{"compound": "isolated slab with 8 metal-atom layers built from bulk P42/nmc ZrO2 in the (100) orientation", "system": "indexed on a 3.6 × 3.6 × 5.2 Å cell, with 3 HF taken up on each face per 37 Å² cell", "method": "r2SCAN+rVV10", "remark": "not checked against measurements; it may have no barrier to the lower form; only metastable", "surface formation energy (mean of both faces, relative to the crystal and free HF at 0 K) [J/m^2]": -0.76, "formation energy relative to monoclinic P21/c bulk and gas-phase HF at 0 K [meV per cation]": -161.1, "E_rel with respect to the lowest minimum located for this film [meV per cation]": 12}
{"compound": "a free-standing (100) film of 8 cation layers cut from tetragonal (P42/nmc) HfO2", "system": "indexed on a 3.6 × 3.6 × 5.2 Å cell, with 1 HCl taken up on each face per 37 Å² cell", "method": "r2SCAN on r2SCAN+rVV10 geometries", "remark": "not checked against measurements", "surface formation energy (mean of both faces, relative to the crystal and free HCl at 0 K) [J/m^2]": 0.56, "formation energy relative to monoclinic P21/c bulk and gas-phase HCl at 0 K [meV per cation]": 307.4, "energy of the parent bulk crystal relative to the bulk monoclinic (P21/c) phase [meV per cation]": 147.5}
{"compound": "Pca2_1 Hf0.5Zr0.5O2 (111) slab in vacuum (2 cation layers)", "system": "polar axis c, Hf and Zr in alternate planes, 1×2 cell, with 1 × (O²⁻ added on the positive face and O²⁻ taken off on the negative face) per 91 Å² cell", "method": "r2SCAN+rVV10", "remark": "not checked against measurements; it may have no barrier to the lower form; only metastable", "surface formation energy (mean of both faces) [J/m^2]": 1.76, "excess energy over the monoclinic bulk crystal (space group P21/c) [meV per cation]": 1283.8, "surface charge-pair formation energy E_f with respect to the clean film (per pair, negative when favoured) [eV]": 2.586, "E_rel with respect to the lowest minimum located for this film [meV per cation]": 178, "vacuum level of the positively polarized surface relative to the negatively polarized surface [eV]": 0.41, "ΔIP vs. bare film (bulk VBM reference, mean of both surfaces) [eV]": -0.09}